First-principles data

Q: What does Boltzmann transport with scattering in proportion to the density of states (r²SCAN's bands fitted to HSE06's, with spin-orbit coupling) give for Li3Ti8Co3Ni6Sn8 in R3m (temperature: 600, bands: hse06, doping: 21)?
A: The Seebeck coefficient with 10²¹ electrons per cm³ at 600 K, with scattering in proportion to the density of states is -120 μV/K and the Seebeck coefficient with 10²¹ holes per cm³ at 600 K, with scattering in proportion to the density of states is 105 μV/K.